Simulation summary

DFT (LDA) predicts that Ge substituting for N (site 5 of 6) in BaN6 (P21/m) (1 in 48) has a calculated electronic gap between occupied and empty levels of 0.167 eV.

HSEsol gives Br_S in Sc3CrS6 (R-3, No. 148) (16.7% Br) a calculated electronic gap between occupied and empty levels of 1.706 eV, a total spin moment per cell of 4 μ_B and a largest on-site spin moment of 3.644 μ_B.

DFT-r2SCAN predicts that neutral V_Ga (site 5 of 8) in Ga4P3As (R3m, No. 160) (48-atom cell) has a calculated electronic gap between occupied and empty levels of 0.000 eV.

DSH gives neutral V_Br (1-fold site) in NbOBr3 (P-421m, No. 113) (40-atom cell) a calculated electronic gap between occupied and empty levels of 2.062 eV, a total spin moment per cell of 1 μ_B and a largest on-site spin moment of 0.341 μ_B.

LDA+U predicts that Mn substituting for Cu in Cu2ZnSnS4 (I-42m) (25% Mn) (remark: doubtful: the moment doesn't fit the electron count, so bands are partly filled on this k-mesh) has a calculated electronic gap between occupied and empty levels of 0.000 eV.

DFT-HSE06 predicts that In4N2PAs (P-42m, No. 111) has a calculated electronic gap between occupied and empty levels of 0.055 eV.

DFT-PBEsol gives neutral Ge_Sn in SnGe5Si2 (Pm, No. 6) (32-atom cell) a calculated electronic gap between occupied and empty levels of 0.000 eV.

DFT-HSE06 gives Ir_Al in chalcopyrite AgAlS2 (1 in 8) a calculated electronic gap between occupied and empty levels of 0.000 eV, a total spin moment per cell of 2 μ_B and a largest on-site spin moment of 1.217 μ_B.

r2SCAN+D3(BJ) gives In2Al5As6Sb (R3m, No. 160) a calculated electronic gap between occupied and empty levels of 0.153 eV.

DD-RSH-CAM gives In_Ca in Ca4Al6O13 (I-43m, No. 217) (1 in 8) a calculated electronic gap between occupied and empty levels of 3.065 eV, a total spin moment per cell of 1 μ_B and a largest on-site spin moment of 0.348 μ_B.

DFT-PBEsol gives S_As in In4P2AsSb (I-42m, No. 121) (1 in 4) a calculated electronic gap between occupied and empty levels of 0.000 eV.

PBEsol+SOC predicts that W substituting for Cd in CdAs2 (I4122) (1 in 8) (remark: doubtful: the moment doesn't fit the electron count, so bands are partly filled on this k-mesh) has a calculated electronic gap between occupied and empty levels of 0.000 eV.